DFT results

[r2SCAN+U+rVV10] Cu2BCl6 (Ibam): states at the Fermi level per eV per atom of its element (Cu 3d) = 0.33, states at the Fermi level per eV per atom of its element (B 2p) = 0.002, states at the Fermi level per eV per atom of its element (Cl 3p) = 0.059